Calculated properties

formula  space group  functional  remark  energy of mixing from TaNbN2 and TaCrN2 in the P-6 structure [meV/atom]
trigonal Ta<sub>3</sub>Nb<sub>2</sub>CrN<sub>6</sub>  P3  r²SCAN  doubtful: it includes the strain energy of another functional's geometry  47.21